## ErPtIn (space group P-62m), (11-21) facet, terminated by Pt0.5In (out of PtIn) over Er and, on the other side, terminated by 0.5 Pt (out of PtIn) over 2 Pt
r2SCAN meta-GGA results
average surface energy: 1.27 J/m2
mean surface stress (f_xx + f_yy)/2 (tension positive): 1.1 N/m

## MgMnPd6 (space group I4mm), (101) facet, terminated by Mg over Pd and Mn and, on the other side, terminated by Pd over Pd, Pd, Pd, Pd and Mn
r2SCAN meta-GGA results
average surface energy: 1.74 J/m2
mean surface stress (f_xx + f_yy)/2 (tension positive): 1.5 N/m

## Sr3Al2Sn2 (space group Immm), (011) surface, ending in Sr over Sn and, on the other side, ending in Sr over Sr and Sn
r2SCAN meta-GGA results
average surface energy: 0.83 J/m2
mean surface stress (f_xx + f_yy)/2 (tension positive): 0.2 N/m

## SrNi2P4 (space group Fddd), (001) facet, terminated by Sr over 2 P and, on the other side, terminated by 2 P over Ni
r2SCAN meta-GGA results
average surface energy: 0.92 J/m2
mean surface stress (f_xx + f_yy)/2 (tension positive): -1.1 N/m

## BaMg3Ge2 (space group C2/m), (001) facet, terminated by Mg over Ge and, on the other side, terminated by Mg over Ba
r2SCAN meta-GGA results
average surface energy: 0.83 J/m2
mean surface stress (f_xx + f_yy)/2 (tension positive): 0.8 N/m

## Hf4C3N (space group R-3m), (10-11) facet, terminated by half a layer of Hf over N and, on the other side, terminated by half a layer of Hf over C, Hf, C, Hf and C
r2SCAN meta-GGA results
average surface energy: 3.99 J/m2
mean surface stress (f_xx + f_yy)/2 (tension positive): -1.4 N/m

## Sr2Ag2SbP (space group P-6m2), (0001) facet, terminated by half a layer of Sr over AgSb and, on the other side, terminated by half a layer of Sr over AgP
r²SCAN+rVV10 results
average surface energy: 1.03 J/m2
mean surface stress (f_xx + f_yy)/2 (tension positive): 0.0 N/m

## Ba3CaRuO6 (space group R-3c), (10-11) facet, terminated by O over BaCa and, on the other side, terminated by Ba over O
r2SCAN meta-GGA results
average surface energy: 1.01 J/m2
mean surface stress (f_xx + f_yy)/2 (tension positive): 0.6 N/m